First-principles data

Crystal & Case & Theory & Remark & Result \\
\hline
isolated slab with 6 metal-atom layers built from bulk ferroelectric Pca21 Hf$_{0.5}$Zr$_{0.5}$O$_{2}$ in the (111) orientation & polar axis c, Hf and Zr in alternate planes, with 1 × (OH⁻ added on the positive face and H⁺ added on the negative face), doped with 1 Ti for Hf per 45 Å² cell, dopants in the middle layers & LDA on r²SCAN+rVV10 geometries & not checked against measurements & solution energy (taking up rutile TiO2 and giving off monoclinic HfO2) 0.371 eV per Ti \\
vacuum-separated HfO$_{2}$ (001) slab containing 6 cation layers and constructed from the monoclinic structure (space group P21/c) & 2×1 cell, bare, doped with 1 Ti for Hf per 53 Å² cell, dopants in the outermost cation layer & LDA on r²SCAN+rVV10 geometries & not checked against measurements; includes a lasting rearrangement of the host & solution energy (taking up rutile TiO2 and giving off monoclinic HfO2) -0.689 eV per Ti; change on doping in the vacuum-level step (face near the dopants minus far face) 0.31 eV \\
vacuum-separated ZrO$_{2}$ ($\bar{1}$11) slab containing 6 cation layers and constructed from the monoclinic structure (space group P21/c) & with 2 H2O taken up on each face, doped with 1 Ti for Zr per 44 Å² cell, dopants in the middle layers & LDA on r²SCAN+rVV10 geometries & not checked against measurements & solution energy (taking up rutile TiO2 and giving off monoclinic ZrO2) 0.409 eV per Ti \\